Computed values

Q: What does DFT-HSE06 give for rock-salt CdO?
A: The calculated minimum vertical gap between the valence and conduction bands is 2.27 eV and the calculated band gap including spin-orbit coupling is 0.88 eV.
In the lab, it shows a smallest direct gap of 2.3 eV (approximate) and an optical gap of 2.1 eV (mostly optical gaps, may exceed electronic gap).

Q: What does DFT-HSE06 give for SrIrF6 (strontium iridium fluoride) (Fm-3m, cubic)?
A: The calculated minimum vertical gap between the valence and conduction bands is 2.06 eV.

Task: estimate the DFT-HSE06 result for Na2TbWO4(PO4) (Ibca, orthorhombic) (remark: 4f levels left out).
Answer: calculated minimum vertical gap between the valence and conduction bands 6.48 eV, calculated band gap including spin-orbit coupling 6.41 eV and calculated minimum direct band gap with spin-orbit coupling 6.43 eV

Q: What does DFT-HSE06 give for ZnFe3O(PO4)3 (P2_1/m, monoclinic)?
A: The calculated minimum vertical gap between the valence and conduction bands is 3.51 eV.